Computed values

With DD-RSH-CAM, we obtain for lead-site barium in ordered PbZr0.5Ti0.5O3 (R3m) (on the 3a site with 9 O neighbours at a mean 2.77 Å) (remark: this charge state isn't settled) a closest barium–oxygen distance, charge state +4 of 2.69 Å, a displacement of Ba from the lattice site in charge state +4 of 0.37 Å, a closest barium–oxygen distance, charge state 0 of 2.77 Å and a displacement of Ba from the lattice site in charge state 0 of 0.31 Å.